DFT results

According to HSE, Cl on O's site next to F on O's site in monoclinic ZrO2 (space group P21/c) (charge -1, spin 1/2, on the O site with 3 Zr at a mean 2.09 Å and the O site with 3 Zr at a mean 2.09 Å, about C1 symmetry, nucleus: Zr with 6 O at 2.09 to 2.37 Å and 1 Cl at 2.49 Å, with the most spin) (remark: hardly checked against measurements for such a metal; this charge is never the stable one; much of the isotropic part may be the PAW potential's error; the isotropic part is numerically unsure by about 3 MHz; the orbital term is left out, and may be large; the isotropic part lacks core polarization) has a principal ⁹¹Zr hyperfine value (smallest in size) of 29.8 MHz, a principal ⁹¹Zr hyperfine value (middle in size) of 56.2 MHz and a principal ⁹¹Zr hyperfine value (largest in size) of 71.2 MHz.